Compound & Space group & Case & Functional & Remark & Result \\
\hline
orthorhombic BrNTa & Cmmm, orthorhombic & external pressure of 8 GPa & DFT (PBE) & - & lattice constant a 6.682 Å; lattice constant b 9.471 Å; lattice constant c 3.138 Å; density 9.193 g/cm³; mean distance to the nearest neighbour 2.215 Å; shortest distance from Ta to its first shell of neighbours 1.999 Å \\
monoclinic MoS2Se2W & Cm, monoclinic & (100) biaxial strain, ε∥ = +1.5%, ε⊥ = 0 & GFN1-xTB (tight binding) & doubtful: it relaxed to a cell whose proportions differ from the given one's by over 8% & hole mass (harmonic mean over directions) 0.874 m_e; energy relative to the unstrained cell 4.985 meV/atom; mean in-plane stress, positive in tension 2.845 GPa \\